First-principles data

α-cristobalite SiO$_{2}$(101) surface with a coverage of 4.9 F/nm², etch step (*O)3SiF + HF(g) → (*O)2SiF2 + *OH (HF breaking the Si-O back bond), 1.63 nm² cell by r2SCAN+rVV10 → newly formed Si–F bond distance in the product state 1.58 Å, newly formed O–H bond distance in the product state 0.96 Å
(2×1)-reconstructed Si(100) surface with each dimer atom capped by a single F, etch step (*O)(*Si)(*SiF)SiF + HF(g) → (*Si)(*SiF)SiF2···*OH (HF adding across the Si-O back bond; O inserted in one of its back bonds), 1.18 nm² cell by r2SCAN+rVV10 → newly formed Si–F bond distance in the product state 1.65 Å, newly formed O–H bond distance in the product state 0.98 Å